| Formula | Case | Method | Remark | Quadrupole coupling C_Q of ¹⁷O [MHz] |
|---|---|---|---|---|
| InGaZnO4 in the amorphous phase | O atom (bonded to 3 In and 1 Zn; 3.82 Å from the defect) at interstitial H (charge -1; as H on metal; nearest metals Zn at 1.6 Å, Zn at 1.8 Å, Ga at 2.6 Å, Zn at 2.7 Å and In at 3.2 Å) | HSE06 on r2SCAN geometries | such values missed their lab check; a learned potential made the glass; usually not the lowest form at this charge; the sign means little, as η is near 1 | 2.35 |